Simulation summary

HSE predicts that a RbAlPH(11-20) slab in P6_3mc (9.9-Å-thick slab) has a computed lowest direct bandgap of 2.385 eV. PET-OMAD-S (machine-learned potential) gives the Ge_{In} defect in Pt7In in Fm-3m (on 1 of 4 sublattice sites) a substitution energy E_sub of 0.19 eV. HISS+SOC gives the (110) surface of TlCuZrSe3 in Cmcm (7.4 Å film) a conduction band minimum below the vacuum level of 3.65 eV. GGA-PBEsol gives a La2Rh2Pd(101) slab in P4/mbm (3.4-Å-thick slab) a work function of 2.74 eV. vdW-DF2 gives Re3SnS4Te4 in R3m an electronic density of states near the Fermi level (within about 0.4 eV) of 0.430 states/eV per atom. r2SCAN+rVV10 gives a 2D sheet of stannic sulfide (SnS2) in R-3m (layer count 1) a computed band gap of 1.95 eV. Measurements on SnS2 (P-3m1) find a band gap of 2.27 eV (monolayer). DFT-LDA gives epsilon-indium(II) selenide in P-6m2 a computed gap between the highest occupied and lowest unoccupied levels of 0.168 eV. DFT-LDA gives a slab cut parallel to the (001) plane of Ta3Mo (roughly 11 Å in thickness, a {332} face of the cubic parent, outermost tantalum substituted with niobium) an electronic density of states near the Fermi level (within about 0.2 eV) of 0.895 states/eV per atom.